First-principles data

4H-SiC (P6$_3$mc), As$_{i}$, 4H polytype, neutral, 1 unpaired electron by HSE06 (remark: from a small supercell, whose images affect the defect strongly) -> on-site force constant of As (softest direction) 25.0 eV/Å², on-site force constant of As (intermediate direction) 26.1 eV/Å², on-site force constant of As (stiffest direction) 26.6 eV/Å²